Simulation summary

At the PBEsol ΔSCF on r²SCAN geometries level, the H_i-V_Be associate in wurtzite beryllium oxide (P6_3mc) (charge -1, atom: Be with 4 O at 1.57 to 1.69 Å, 2.6 Å from the defect) (remark: such values missed their lab check, which had only other elements) shows a Be 1s core-level shift (CLS) referenced to the ideal bulk crystal of -0.98 eV.